First-principles data

LAK + Boltzmann transport with a constant mean free path run on Cs (Im-3m), r2SCAN structure (remark: not checked against measurements) finished: orbital magnetoresistance with the field perpendicular to the current (three-axis average, field × mean free path = 100 T nm) = 0.012 %, orbital magnetoresistance with the field perpendicular to the current (three-axis average, field × mean free path = 1000 T nm) = 0.41 %, longitudinal orbital MR ratio [ρ(B) − ρ(0)]/ρ(0) at Bℓ = 100 T nm, three-axis mean = 0.008 %, longitudinal orbital MR ratio [ρ(B) − ρ(0)]/ρ(0) at Bℓ = 1000 T nm, three-axis mean = 0.27 %
r²SCAN ΔSCF on r²SCAN+rVV10 geometries run on bare a-InGaZnO4, O atom (bonded to Ru, and to In of the surface) of intact adsorbed RuO4, surface coverage 0.86 nm⁻² (remark: its lab check passed, but had no case like this; one small patch, and a learned potential made the glass; less sure, as electrons probably drifted into a level that the hole pulls down) finished: E_B(O 1s) (adsorbate-free surface E_vac = 0, calibrated to one experimental line) = 536.36 eV, XPS chemical shift of O 1s from the substrate component = 0.32 eV, O 1s XPS shift due to final-state effects, measured from the substrate's own peak = -1.12 eV
r²SCAN+rVV10 run on otherwise H-terminated Si(001)-2×1, band of the antisymmetric C-H stretch of CH3 bonded to Ge (2 modes per cell) at the reacting site after the step SiH3CH3(g) → SiH3* + CH3* (at the two atoms of one dimer (bare Ge and bare Ge)), 2.4 nm² surface cell (remark: not checked against measurements; this method's intensities are noisy on Si and Ge, and weak ones by twofold or more; the product may have lower forms) finished: IR intensity per cell with the field normal to the surface = 0.1 km/mol
vdW-DF2 run on TMGa adsorbed on the clean Ni(111) surface, coverage 1.20 per nm², reacted: split into GaCH3 (on Ni) and 2 × CH3 (on Ni), 2 Ga-C bonds opened (remark: the same calculation in r2SCAN+rVV10 missed its lab check) finished: ΔE_ads, reactive, from the gas phase (exothermic < 0) = -0.99 eV
HISS run on zinc-blende SiGe (F-43m), F at an interstitial site (F_i), ordered compound, not a random alloy, M_tot(q = +1) = 0 μB, M_tot(q = 0) = 1 μB (remark: the same atoms are lower as another defect; one charge is never the lowest (negative U); such values missed their lab check) finished: vertical photoionisation energy for electron release from charge state 0 = 0.63 eV, vertical emission energy for recombination of a valence band hole with the defect in charge state 0 = 0.72 eV
ωB97M-V//ωB97X-D3(BJ) run on gaseous GeHBr2, name: dibromogermyl radical finished: proportion of Ge 4p character in the vertically ionised molecular orbital = 38 %, proportion of Br 4p character in the vertically ionised molecular orbital = 34 %, proportion of Ge 4s character in the vertically ionised molecular orbital = 16 %, proportion of H 1s character in the vertically ionised molecular orbital = 8 %, RMS radius of the orbital vacated by vertical ionization = 2.0 Å
r²SCAN+rVV10 run on K adsorbed on free-standing monolayer 1T-PtS2 (remark: such values missed their lab check) finished: (+/0) donor level above the valence band = 1.62 eV, donor ionization energy (+/0) = 0.44 eV, Fermi-level position of the +1/0 charge-state transition, with the vacuum level as zero = -5.06 eV, acceptor ionization energy (0/−) = 2.43 eV, (0/−) acceptor level below the conduction band = -0.36 eV, Fermi-level position of the 0/-1 charge-state transition, with the vacuum level as zero = -4.25 eV
r²SCAN+rVV10 run on Mo(110)-(2×1)-O (θ = 1/2, 3-fold hollow sites), C atom (bonded to 3 F and C) of intact adsorbed CF3COOH, surface coverage 0.89 nm⁻² (remark: at best metastable, as a reacted form is lower) finished: shortest C–F bond length = 1.33 Å, C-F bond length (max) = 1.34 Å, d_C-C = 1.54 Å, vertical distance above the highest heavy atom of the adsorbate-free surface = 3.0 Å
HSE06 run on Si vacancy with added 2 H near the interface of SiO2 on the polar faces of 4H-SiC, in the 4H-SiC, 3.2 Å away from interface 1 with SiO2, Si face (0001) (remark: one site in one model; the defect moves or rebonds away from this site; not checked against measurements) finished: passivation reaction energy referenced to H2 molecules, with the Fermi level at midgap of 4H-SiC (negative = exothermic) = -3.27 eV
r²SCAN+rVV10 run on wurtzite AlN (11-20) slab model (space group P63mc, 10 cation layers, no substrate), 1 HF adsorbed on each surface per 27 Å² cell (remark: not checked against measurements; sensitive to the arrangement of H; the k-mesh can miss a band edge) finished: ionisation energy I (mean of top and bottom faces) = 6.87 eV, average electron affinity (EA) of the top and bottom surfaces = 3.26 eV, calculated band gap (counting any surface states) = 3.6 eV
r²SCAN+rVV10 run on wurtzite Zn0.67Mg0.33O:Ge with 2.08% cation-site substitution and 2.08% of cation sites vacant for charge compensation, zero external stress, single Zn30Mg16GeO48 SQS cell, concerted ferroelectric switching via layered hexagonal geometry (remark: not checked against measurements) finished: ferroelectric switching energy barrier = 37.0 meV per formula unit, energy difference between the reversed and initial states at fixed dopant positions = 4.1 meV per formula unit, spontaneous polarisation along c, taken as half the switched charge = 80.6 μC/cm²
rev-vdW-DF2 run on low-cristobalite SiO2(101) (single-silanol coverage: 4.9 nm⁻²), band of the torsion of OH bonded to Si (mixed with the bend of OH bonded to two Hf; one mode per cell) at the reacting site after the step Hf-O-H* + HfCl4 → Hf-O-HfCl3* + HCl (earlier: HfCl4 binds at O-H and loses Cl as HCl, then H2O replaces the grafted group's Cl with OH, releasing HCl (three times)), 1.6 nm² surface cell (remark: such values missed their lab check in r2SCAN+rVV10; the product may have lower forms; less sure, as it couples to atoms that were held) finished: harmonic frequency = 498 1/cm